DFT results

Within rVV10, AuNCO (Cmcm) is found to have an electron effective mass of 0.94 mₑ. Cd4In6O12Te (I-43m) was studied in DFT-r2SCAN, where its electron effective mass equals 0.19 mₑ. Within DFT-r2SCAN, TaPtAl (F-43m) is found to have an electron effective mass of 0.18 mₑ. Within DFT-r2SCAN, ScSbO₄ (P2₁/c) is found to have an electron effective mass of 0.48 mₑ. Within HSEsol, MgTaRuIr (F4̄3m) is found to have an electron effective mass of 0.11 mₑ. Within DFT-PBEsol, BeCdZn₂S₄ (I4̄2m) is found to have an electron effective mass of 0.20 mₑ. Within DFT-r2SCAN, ZnLuGaSe₂STe (P1) (remark: doubtful) is found to have an electron effective mass of 0.78 mₑ. Within DFT-PBEsol, LaAuS2 (C2/m) is found to have an electron effective mass of 0.39 mₑ. Cs2Mg2CuAgSe4 (C2/m) was studied in DFT-r2SCAN (remark: doubtful), where its electron effective mass equals 0.41 mₑ. Cs₃RbPd₂Te₂Se₂ (P1) was studied in DFT-r2SCAN (remark: doubtful), where its electron effective mass equals 0.72 mₑ. K₂LiNbO₄ (I4̄) was studied in MVS, where its electron effective mass equals 0.81 mₑ. Within DFT-PBEsol, AgCuZnTiSe₄ (I4̄) is found to have an electron effective mass of 0.74 mₑ.